Calculated properties

SrPr2Al2O7 in I4/mmm
functional: r2SCAN
electron effective mass m*: 0.61 m0

orthorhombic NaCuTiS3 in #62
functional: r²SCAN shifted to the HSE06 gap
RI at 589 nm (along a): 2.95
nb(589 nm): 3.44
refractive index nc at 589 nm: 4.49

tetragonal CaRh2IrC in #123
functional: r2SCAN
imaginary part of the interband dielectric function at 3 eV: 12
imaginary part of the interband dielectric function at 5 eV: 6.0

monoclinic BiCrSe2 in #11
functional: r²SCAN+rVV10
principal component of the electric field gradient at the bismuth site: 58.6 ×10²¹ V/m²
bismuth electric field gradient (EFG) asymmetry parameter: 0.01
size of the Bi NMR quadrupolar coupling CQ: 598 MHz
Bi NQR frequency ν_NQR (highest line): 99.6 MHz
principal component of the electric field gradient at the chromium site: 0.69 ×10²¹ V/m²
chromium electric field gradient (EFG) asymmetry parameter: 0.50

monoclinic KInSn2Br6 in #15
functional: r²SCAN+rVV10
calculated min. direct gap: 2.50 eV
calculated band gap including spin-orbit coupling: 2.40 eV

orthorhombic ZrCo2Ga3 in #63
functional: r2SCAN
NN Co–Ga separation: 2.35 Å
NN Zr–Co separation: 2.83 Å

tetragonal ZnGa6Sn in #123
functional: r2SCAN
L*: 97
color coordinate a*: 0.00
CIELAB b*: 0.00
C*ab: 0.00

CsLaHgI6 in C2
functional: r²SCAN+rVV10
volume per atom: 50.0 Å³/atom

cubic Sc6ZrS8 in #225
functional: r2SCAN
imaginary part of the interband dielectric function at 3 eV: 1.4
imaginary part of the interband dielectric function at 5 eV: 6.6

monoclinic Rb2(O2)Br in #12
functional: HSE06
calculated min. direct gap: 2.77 eV

ZnNi2O4 in I41/a
functional: r²SCAN+U
ab-plane hole mass: 1.8 m0
hole effective mass along the c axis: 1.7 m0

Ti2AlSn in I-4m2
functional: r2SCAN
number of electrons in occupied 5p states per Sn atom: 3.0
band center ε_5p − EF of occupied Sn states: -3.53 eV

Ti4MoPd in P4/mmm
functional: r2SCAN
principal component of the electric field gradient at the molybdenum site: 2.85 ×10²¹ V/m²
molybdenum electric field gradient (EFG) asymmetry parameter: 0.00
size of the Mo NMR quadrupolar coupling CQ: 1.52 MHz
Mo NQR frequency ν_NQR (highest line): 0.455 MHz
principal component of the electric field gradient at the palladium site: -8.64 ×10²¹ V/m²
palladium electric field gradient (EFG) asymmetry parameter: 0.00

CeRuH4 in Cmcm
functional: r2SCAN
calculated energy band gap: 0.00 eV

tetragonal SrPd2Bi2 in #129
functional: r²SCAN+rVV10
number of electrons in occupied 4d states per Pd atom: 9.4
band center ε_4d − EF of occupied Pd states: -3.04 eV
number of electrons in occupied 6s states per Bi atom: 1.8
band center ε_6s − EF of occupied Bi states: -11.21 eV
number of electrons in occupied 6p states per Bi atom: 3.6
band center ε_6p − EF of occupied Bi states: -3.06 eV

Sr3Pt4In7 in C2/m
functional: r2SCAN
density of states at the Fermi level: 0.38 per eV per atom